We ran DFT-r2SCAN on Cs2CuAuI6 (space group I4/mmm) and found that its V/N is 41.4 Å³ per atom.

We ran DFT-r2SCAN on LuFeBe4 (space group P-6m2) and found that its net spin moment is 0.00 μB per atom.

We ran DFT-r2SCAN on SnMnTi (space group Cmmm) and found that its largest atomic magnetic moment is 3.74 μ_B, its saturation magnetisation μ_0M_s is 0.54 T and its absolute value of the spin polarization at E$_{F}$ is 1 %.

We ran DFT-HSE06 on La$_{4}$AsP$_{3}$ (space group R$\bar{3}$m) and found that its theoretical E$_{g}$^dir is 0.50 eV.